Computed values

Q: What does PBE0-D3(BJ)//ωB97X-D3(BJ) give for the fragmentation of an isolated CoH(CO)3 molecule into CoH(CO)2⁻ and CO upon electron attachment (remark: not checked against measurements; the double hybrid and the other functionals disagree)?
A: The thermochemical threshold energy at 0 K is 0.08 eV.

Task: estimate the optB88-vdW//rev-vdW-DF2 result for c-[C(C(C)(CH3))CHCHC(CH3)CHCH]* + O* → c-[C(C(C)(CH3))CHCHC(CH2)CHCH]* + OH* on Ru(0001) (remark: not checked against measurements).
Answer: reaction energy (each species adsorbed separately) 0.48 eV

Task: estimate the transition-state theory on HSE06-D3(BJ)//r²SCAN+rVV10 result for the etch step (*O)2SiF2 + HF(g) → (*O)SiF3 + *OH (HF breaking the Si-O back bond) on α-quartz SiO2(0001) at a coverage of 9.7 F nm⁻² (supercell cross-section 1.44 nm²) (remark: r2SCAN+rVV10 missed its lab check on barriers).
Answer: log10 of the rate of crossing the barrier in s⁻¹ (from the gas at 1 Torr, per free site, 25 °C) -14.0, log10 of the rate of crossing the barrier in s⁻¹ (from the gas at 1 Torr, per free site, 250 °C) -6.9, log10 of the rate of crossing the barrier in s⁻¹ (from the gas at 1 Torr, per free site, 600 °C) -3.1, log10 of the rate constant of crossing the barrier in s⁻¹ (from the adsorbed state, 25 °C) -7.9 and log10 of the rate constant of crossing the barrier in s⁻¹ (from the adsorbed state, 250 °C) 0.5

Task: estimate the ωB97X-D3(BJ) result for the gas-phase reaction MoF6 + Si(NH2)4 → Mo(NHSi(NH2)3)F5 + HF (second reactant: a molecular model of an amino group; surface modeled: silicon nitride).
Answer: reaction entropy at 298 K and 1 bar 4.6 J/(mol K) and zero-point contribution to the reaction enthalpy -7.8 kJ/mol

Task: estimate the HSE06 ΔSCF on r²SCAN geometries result for an O atom (neighbours Ga at 1.87 Å (which has 4 O), Ga at 1.92 Å (4 O), Ga at 1.92 Å (4 O); 2.65 Å from the defect) at an O vacancy holding one H (charge +1; as H on metal; the missing O was bonded to 2 In and 2 Ga; nearest metals Ga at 2.1 Å, In at 2.2 Å, In at 2.2 Å, Ga at 2.4 Å and In at 3.5 Å) in amorphous InGaZnO_x (In/Ga/Zn molar ratio 3/2/1) (remark: not checked against measurements; a learned potential made the glass; without the cell's charged background, about 0.2 eV higher per unit of positive charge).
Answer: core-level O 1s binding-energy shift (relative to its element's mean in the defect-free film) 1.15 eV

Q: What does r²SCAN give for carbon interstitial at the Σ5 (210)[001] symmetric tilt GB in RuAl (CsCl structure type) (one impurity atom per 1.19 nm²) (remark: not checked against measurements)?
A: The segregation energy from an interstitial site in bulk RuAl (negative if bound) (most stable site) is -0.61 eV.

Task: estimate the r²SCAN+rVV10//rev-vdW-DF2 result for CH3OH adsorbed on the Mo(110) surface precovered with 6.2 × 10^14 Br atoms/cm² (cell cross-section 1.12 nm^2) (remark: the same calculation in rev-vdW-DF2 missed its lab check on clean surfaces).
Answer: adsorption energy (negative if bound) -0.93 eV and change in adsorption energy from the clean surface (positive if weaker) 0.03 eV

Q: What does HSE give for wurtzite Zn0.67Mg0.33O with S on 2.08% of the anion sites (stress-free, one quasi-random Zn32Mg16O47S cell) (remark: not checked against measurements)?
A: The longitudinal sound speed along c at open circuit is 6.81 km/s.

Q: What does one-shot HSE06 on r²SCAN+rVV10 orbitals and geometries give for a free-standing (101) film of 8 cation layers cut from polar orthorhombic (Pca21) Hf0.5Zr0.5O2 (polar axis c, Hf and Zr in alternate planes, with 1 × (O replaced by N on the positive face and O replaced by F on the negative face) per 37 Å² cell) (remark: not checked against measurements; the k-mesh can miss a band edge)?
A: The electron affinity (from the bulk band edge, polarization's positive face) is 1.84 eV and the electron affinity (from the bulk band edge, polarization's negative face) is 2.46 eV.

Task: estimate the harmonic transition-state theory on r²SCAN+rVV10//rev-vdW-DF2 result for C2H6_ad → 2 CH3_ad on Si/Ti-terminated Ti5Si3(0001) (remark: the same calculation in rev-vdW-DF2 missed its lab check on barriers; run without spin, with rev-vdW-DF2's change with spin added; the program warned about an electronic state).
Answer: log10 of the forward rate constant in s⁻¹ (200 °C) -5.4, log10 of the forward rate constant in s⁻¹ (300 °C) -2.2, log10 of the forward rate constant in s⁻¹ (400 °C) 0.0, log10 of the backward rate constant in s⁻¹ (300 °C, per site at unit coverages) -19.0 and log10 of the reaction probability per collision from the gas (300 °C) -13.8

Task: estimate the r²SCAN with HSE06 band edges result for the point defect Zn_i in alpha-N4Si3 (remark: a lower state may be missing; the host's gap may be too narrow).
Answer: transition level above valence band (+2/+1) 2.75 eV, transition level below conduction band (+2/+1) 3.39 eV, transition level above valence band (+1/0) 3.48 eV and transition level below conduction band (+1/0) 2.65 eV

Task: estimate the GGA-PBEsol result for polar orthorhombic (Pca21) Hf0.5Zr0.5O2 with Ti on 6.25% of the cation sites ((001) film at -2% biaxial strain, one quasi-random Hf15Zr15Ti2O64 cell, uniform polarization reversal with the polar and spacer layers swapping roles) (remark: the same calculation in r2SCAN+rVV10 missed its lab check; real films switch at far lower fields).
Answer: intrinsic coercive field from the path's steepest slope (forward) 15.6 MV/cm and intrinsic coercive field from the path's steepest slope (backward) 15.7 MV/cm

Q: What does r²SCAN+rVV10 give for the SiCl4 adsorption complex on clean W(110) (molecular adsorption, coverage 0.88 nm⁻²) (remark: at best metastable, as a reacted form is lower in r2SCAN+rVV10)?
A: The deformation energy of the surface is 0.07 eV, the deformation energy of the adsorbate is 0.02 eV, the interaction energy of the deformed adsorbate and surface is -0.82 eV, the nonlocal dispersion term of the adsorption energy is -0.56 eV, the zero-point energy change on adsorption is 0.01 eV and the highest harmonic wavenumber of the adsorbate is 601 cm-1.

Q: What does ωB97M-V//ωB97X-D3(BJ) give for the gas-phase electron-impact dissociative ionization e + MnI(CO) → MnI⁺ + CO + 2e (remark: not checked against measurements)?
A: The thermochemical threshold energy at 0 K is 8.14 eV.

Q: What does HSE give for the point defect Ni_i in 4H-CSi (4H polytype, charge +1, spin 1/2, about Cs symmetry, nucleus: C with 4 Si at 1.88 to 1.89 Å, 4.74 Å from the atom with the most spin, mean of 2 alike)?
A: The isotropic ¹³C hyperfine coupling a is 2.88 MHz, the axial ¹³C hyperfine coupling b (A∥ = a + 2b) is 1.88 MHz, the net spin on the atom (in its Voronoi cell) is 0.015 electrons, the net s spin on the atom (in its PAW sphere) is 0.001 electrons and the net p spin on the atom (in its PAW sphere) is 0.009 electrons.

Q: What does r²SCAN+rVV10 give for the reaction [C2H5S]* + Mo(CO)6 → [C2H5S]Mo(CO)5* + CO at a full inhibitor layer of ethanethiol (bound by EtSH + OH* → C2H5S* + H2O; 4.5 per nm²) on amorphous Al2O3 with 7.2 OH per 100 Å² of surface (simulation cell cross-section 1.11 nm²) (remark: one patch of a glass that a learned potential made; the slab has a lower form)?
A: The reacting Mo-S distance at the transition state is 3.15 Å and the reacting Mo-C distance at the transition state is 2.84 Å.

Q: What does HISS give for an interface-adjacent O vacancy in the Al2O3/4H-SiC(0001) heterostructure (1.8 Å into the amorphous Al2O3 from interface 2, the C face, (000-1), of 4H-SiC against Al2O3, at a site bonded to 3 Al, Fermi level at the VBM of 4H-SiC, against O2 molecules) (remark: one site in one model; includes a wider rearrangement of the stack; not converged with the cell's size; a lower structure may be missing; not checked against measurements)?
A: The formation energy (charge +2) is 3.70 eV.

Q: What does HISS give for an N dangling bond (backed by three Ga) near the interface of SiO2 on GaN(1-100) (0.7 Å into the GaN from interface 2, total charge 0, reaction: N• + H2 → N-H + H) (remark: one path at one site in one model; not checked against measurements)?
A: The energy of the initial state relative to the neutral dangling bond alone and H2 in the gas is -0.01 eV, the energy of the transition state relative to the neutral dangling bond alone and H2 in the gas is 0.28 eV, the energy of the final state relative to the neutral dangling bond alone and H2 in the gas is -0.48 eV and the reaction energy from separated reactants to separated products is -0.48 eV.

Task: estimate the r²SCAN+rVV10 result for Sc in place of Al paired with a vacancy of N at the 180° domain wall on (11-20) in wurtzite AlN (the armchair inversion boundary, charge +1, defect at (0.333, 0.667, 0) and (0.333, 0.667, -0.5) of the non-polar parent's cell, one defect per 107 Å² of wall, wall moving held flat) (remark: not checked against measurements).
Answer: barrier for the same area of wall without the defect 2.042 eV

Q: What does CCSD(T)//ωB97X-D3(BJ) give for the gas-phase EI fragmentation PCl2Br + e⁻ → [PCl2]⁺ + Br + 2e⁻ (remark: not checked against measurements)?
A: The thermochemical threshold energy at 0 K is 11.15 eV.

Task: estimate the r²SCAN+rVV10 result for one Zr atom on suspended single-layer 1H-MoS2 containing one Mo vacancy (adsorbed state, relaxed).
Answer: Bader charge of Zr 1.93 e, Hirshfeld moment of Zr 0.00 μB, net spin moment 0 μB, shortest Zr-S distance 2.52 Å and shortest Zr-Mo distance 3.23 Å

Q: What does ωB97M-V without VV10//ωB97X-D3(BJ) give for gaseous Te(tBu) (name: (tert-butyl)tellurium) (remark: not checked against measurements)?
A: The mean static electronic polarizability is 13.9 Å³.

Task: estimate the r²SCAN molecular dynamics result for the recoil ejection of OH from the surface of hydroxylated monoclinic HfO2(-111), with 2.3 terminal OH and 2.3 bridging OH per nm² (COM kick to OH along the outward normal, E_recoil = 6.542 eV, 1 O-Hf bond to slab, group's O at depth 0.57 Å from topmost atom, A_cell = 1.31 nm², T = 0 K, one run).
Answer: rise of the OH (at 6.45 fs) 0.54 Å, rise of the OH (at 13.8 fs) 1.06 Å, rise of the OH (at 22.34 fs) 1.58 Å, rise of the OH (at 31.34 fs) 2.06 Å, rise of the OH (at 41.84 fs) 2.54 Å and rise of the OH (at 53.84 fs) 3.04 Å

Q: What does non-spin-polarized r²SCAN+rVV10//rev-vdW-DF2 give for the reaction CH3C(CH2)CH3* → CH3C(CH2)CH2* + H* on Al3Ta(110) (remark: the same calculation in rev-vdW-DF2 missed its lab check; these minima needn't be the lowest)?
A: The forward barrier from the local minimum just before the transition state is 0.981 eV and the reverse barrier from the local minimum just after the transition state is 1.269 eV.